ferroelectric LiTaO3 (R3c), Sb on Ta's site by DD-RSH-CAM (remark: this charge state isn't settled) -> r_min(Sb–O), charge state q = +2 1.92 angstrom, off-center distance of the Sb dopant, charge state +2 0.17 angstrom